Calculated properties

[LDA] KNa₂VSe₄, thin film exposing the (100) face, thickness ≈ 11 Å, indices referred to the ordered cell, S substituted for the outermost Se: ionization energy = 5.46 eV
[HSEsol] MgBe₂P₂ (P-3m1, no. 164): calculated minimum direct band gap = 3.495 eV
[r²SCAN] AlGeO₃ (P-31m, no. 162), (11-20) surface plane, 7.3 Å thick film: ionization energy = 7.54 eV
[WC] TiAl₂ (Pmmn, no. 59): electronic density of states near the Fermi level (within about 0.2 eV) = 0.720 states/eV per atom
[r²SCAN] aluminum tetraoxycarbide (Cmc2₁, no. 36), Mo_Al center (site 1 of 3), on 1 of 24 sublattice sites: net μ_spin per cell = 1 μB, largest on-site spin moment = 0.703 μB
[GGA-PBEsol] barium ruthenate (P6₃mc, no. 186), Fe_Ru center, 16.7% Fe substitution (remark: doubtful: the cells may be in different spin or electronic states, so their differences needn't come from the stated change): electronic density of states near the Fermi level (within about 0.4 eV) = 0.507 states/eV per atom
[GAM] HfRh₂Zn (Fm-3m, no. 225), neutral Hᵢ center, pure-element reservoirs, 32-atom supercell (remark: doubtful: it includes the strain energy of another functional's geometry): E_f = 1.11 eV
[r²SCAN] Ag6Cu (I4/mmm), neutral Cu vacancy, 35-atom cell: mean radial shift ⟨Δr⟩ of the defect's first neighbours (negative if inward) = -0.025 Å, max. displacement of host atoms = 0.100 Å
[r2SCAN+SOC] Sc₂Hf₃ZrZn₆ (I4mm, no. 107) (remark: doubtful: it includes the strain energy of another functional's geometry): mixing energy relative to ScZr₂Zn₃ and ScHf₂Zn₃ in the P4/mmm structure = -0.053 meV/atom
[HSE] K3RbNa2Ir2Br12 (Cm) (remark: doubtful: it includes the strain energy of another functional's geometry): mixing energy relative to Rb₂NaIrBr₆ and K₂NaIrBr₆ in the P-3m1 structure = 0.098 meV/atom
[r²SCAN] CoPdNi (C2/m), (100) surface, 21.3 Å film: magnetic moment = 1.03 μB/atom
[GGA-PBEsol] Ti₃ZnC₂ MAX phase, neutral V_C center, 48-atom host supercell: electronic density of states near the Fermi level (within about 0.4 eV) = 0.551 states/eV per atom